Compound & Case & Functional & Remark & Result \\
\hline
(101) surface of α-cristobalite SiO2 with 4.9 Q³ silanols per nm² & reaction Y-O-H* + GaMe3 → Y-O-GaMe2* + CH4 (next cycle's ligand exchange; following O-H* + YCp3 → O-Y(C5H5)2* + CpH and then O-Y(C5H5)2* + H2O → O-Y(C5H5)(OH)* + CpH and then O-Y(C5H5)(OH)* + H2O → O-Y(OH)2* + CpH; the grafted Y is bonded to three O and one OH of the surface), in-plane supercell area of 1.63 nm² & RPBE//r2SCAN+rVV10 & r2SCAN+rVV10 missed its lab check on barriers; a surface group had already gained or lost an atom, unlike in the equation; the starting fragment isn't quite the equation's & activation barrier (from the adsorbed state) 1.17 eV; transition-state energy (relative to the separated reactants) 0.78 eV; reverse barrier (from the adsorbed products) 1.76 eV \\
β-Si3N4(0001) with 6.0 × 10¹⁴ F/cm² and 6.0 × 10¹⁴ NH/cm² & etch step (*N)2(*NH)SiF + COF2(g) → (*N)2SiF2 + *NH(COF) (COF2 breaking the Si-N back bond (to *NH)), simulation cell of 1.50 nm² & RPBE//r2SCAN+rVV10 & r2SCAN+rVV10 missed its lab check on barriers & activation barrier (from the adsorbed state) 3.14 eV; transition-state energy (relative to the separated reactants) 3.29 eV; reverse barrier 0.36 eV; overall barrier (largest rise from any state to a later one) 3.29 eV \\
otherwise clean Si (001)-2×1 surface with −3.0% in-plane lattice strain & reaction SiH2Cl* → SiH2* + Cl* (decomposition of an adsorbed fragment; the group's Cl moves to a surface Si atom that is three or more bonds from its site, and its Si atom bonds to a surface Si atom that is two bonds from its site) at the two atoms of one dimer (Si-SiH2Cl and Si-Cl), A = 2.22 nm² per surface cell & r2SCAN+rVV10 & this method missed its lab check on barriers; a state with two lone dangling bonds may have a lower, spin-polarized form; the reference surface relaxed to a lower form & activation barrier 0.40 eV; reverse barrier 0.93 eV \\
hydroxylated hexagonal La2O3(0001) surface with 10.0 OH/nm² & reaction OH* + phenol → OPh* + H2O (surface group's replacement), A = 1.20 nm² per surface cell & HSE06-D3(BJ)//r2SCAN+rVV10 & not checked against measurements; a barrierless path may exist; a higher saddle may lie on the way; the product isn't quite the equation's; the saddle covers only a later part of the step & activation barrier (from an intermediate) 0.04 eV; transition-state energy (relative to the separated reactants) -1.35 eV; overall barrier (largest rise from any state to a later one, desorption included) 0.68 eV \\
amorphous Si2N2O & reaction Si-N + CH3OH → Si-OCH3 + H-N of one molecule with one Si-N bond, at the bond with the lowest transition state found & rev-vdW-DF2 on r2SCAN+rVV10 geometries & barely checked against measurements; a learned potential made the glass; probably about 0.2 eV too low, to judge by coupled cluster on molecules; the attacked bond doesn't fully break; includes the molecule's move from another atom, where it may react more easily & activation barrier (from the molecule's lowest state beside the bond) 0.99 eV \\
hydroxylated m-ZrO2(-111) with 4.5 bridging OH per nm² & reaction O-H* + Zr(OtBu)4 → O-Zr(OtBu)3* + tBuOH (first ligand exchange), in-plane supercell area of 1.33 nm² & rev-vdW-DF2//r2SCAN+rVV10 & r2SCAN+rVV10 missed its lab check on barriers & activation barrier (from the adsorbed state) 0.76 eV; transition-state energy (relative to the separated reactants) -1.42 eV; reverse barrier (from the adsorbed products) -0.01 eV \\
TiN(111) capped by a complete NH layer occupying the next N layer's sites & reaction N-H* + Si2Cl6 → N-Si(SiCl3)Cl2* + HCl (first ligand exchange; SiCl3 = trichlorosilyl), A = 0.93 nm² per surface cell & rev-vdW-DF2//r2SCAN+rVV10 & r2SCAN+rVV10 missed its lab check on barriers; a lower path may exist & activation barrier (from the adsorbed state) 1.31 eV; transition-state energy (relative to the separated reactants) 0.86 eV; reverse barrier (from an intermediate) 0.89 eV; overall barrier (largest rise from any state to a later one, desorption included) 1.31 eV \\
AlN(10-10), with one NH2 on each top Al and one H on each top N & etch step *Al + *NH2 + HF(g) + NH3(g) → *Al-F + NH3(g) + NH3(g) (HF turning NH2 into NH3, with NH3 as the proton's relay), 0.93 nm² cell & r2SCAN+rVV10 & not checked against measurements; a barrierless path may exist; a higher saddle may lie on the way; the saddle covers only a later part of the step & activation barrier (from the start of the path) 0.34 eV; transition-state energy (relative to the separated reactants) -1.11 eV \\
(2×2) reconstruction of clean GaAs(111)A & reaction Sb(CH3)3(g) → Sb(CH3)2* + CH3* (dissociative adsorption; Sb(CH3)2 goes to the Ga atom and CH3 to the As atom) at two bonded surface atoms (bare Ga and bare As), A = 1.66 nm² per surface cell & RPBE//r2SCAN+rVV10 & r2SCAN+rVV10 missed its lab check on barriers; a structure isn't fully relaxed & activation barrier (from the adsorbed state) 2.52 eV; transition-state energy (relative to the separated reactants) 2.48 eV; reverse barrier 1.68 eV \\
Ge(111):H (1 H per top Ge) & etch step (*Ge)GeHCl2 → *GeH + GeCl2(g) (GeCl2 leaving), simulation cell of 1.25 nm² & RPBE//r2SCAN+rVV10 & r2SCAN+rVV10 missed its lab check on barriers & activation barrier 1.44 eV \\
unmodified β-Ga2O3(010) surface & ligand transfer O* + BF3 → O-BF2* + F*, which hands F to a top Ga atom (originally bonded to 3 O), surface area of 1.37 nm² per cell & RPBE//r2SCAN+rVV10 & not checked against measurements; the surface is metastable, as it has a lower form & activation barrier (from the adsorbed state) 0.14 eV; transition-state energy (relative to the separated reactants) -1.13 eV; reverse barrier 0.65 eV \\
amorphous AlOF & ligand transfer F* + Ga(NMe2)3 → NMe2* + GaF(NMe2)2, which hands NMe2 to a top Al atom (originally bonded to 4 F and 2 O), surface area of 1.39 nm² per cell & HSE06-D3(BJ)//r2SCAN+rVV10 & r2SCAN+rVV10 missed its lab check on barriers; a higher saddle may lie on the way; a lower path may exist; one site of one small amorphous model; the barrier may be largely the molecule's release from another site; the starting site has a lower form & activation barrier (from the adsorbed state) 3.35 eV; transition-state energy (relative to the separated reactants) 0.00 eV; reverse barrier (from the adsorbed products) 2.11 eV; overall barrier (largest rise from any state to a later one, desorption included) 3.35 eV \\
bare GaP(110) & etch step *GaF2 + HF(g) → *GaF2-F + H (on 1 P), where F is shared with Ga (HF splitting its H-F bond; once the site has reacted with 2 HF), 1.25 nm² cell & ωB97M-V//r2SCAN+rVV10 & not checked against measurements; a barrierless path may exist & activation barrier (from an intermediate) 0.50 eV; transition-state energy (relative to the separated reactants) -0.59 eV; reverse barrier (from an intermediate) 0.79 eV \\
hydroxylated m-HfO2(-111), OH_t = 2.3 nm⁻² and OH_br = 2.3 nm⁻² (t = terminal, br = bridging) & reaction O-AlMe(OiPr)* + H2O → O-Al(OH)(OiPr)* + CH4 (co-reactant's ligand exchange; following O-H* + AlMe2(OiPr) → O-AlMe(OiPr)* + CH4; the grafted Al is bonded to one O and one OH of the surface), A = 1.31 nm² per surface cell & rev-vdW-DF2//r2SCAN+rVV10 & r2SCAN+rVV10 missed its lab check on barriers; a higher saddle may lie on the way; the barrier may be largely the molecule's release from another site & activation barrier (from the adsorbed state) 1.74 eV; transition-state energy (relative to the separated reactants) 0.49 eV; reverse barrier (from the adsorbed products) 2.06 eV \\
monolayer MoS2, with one top S in 16 missing & etch step O2(g) → O (on 1 Mo and 1 S) + O (on 3 Mo) (O2 breaking its O-O bond), 1.40 nm² cell & rev-vdW-DF2//r2SCAN+rVV10 & not checked against measurements; a lower path may exist; a spin crossing wasn't calculated & activation barrier (from the adsorbed state) 0.88 eV; transition-state energy (relative to the separated reactants) -1.42 eV; reverse barrier 2.48 eV \\
amorphous InGaZnO4 & reaction Ga-O + NH3 → Ga-NH2 + H-O of one molecule with one Ga-O bond, at one 1.91 Å bond picked for a low transition state, with the attacked Ga bonded to 5 O, and the leaving O to 2 Ga and 1 In at angles of 104° and 105° to the bond & rev-vdW-DF2 on r2SCAN+rVV10 geometries & barely checked against measurements; a learned potential made the glass; other bonds change too; probably about 0.2 eV too low, to judge by coupled cluster on molecules; the search is unsure in glasses with a metal; includes the molecule's move from another atom, where it may react more easily & activation barrier (from the molecule's lowest state beside the bond) 1.03 eV \\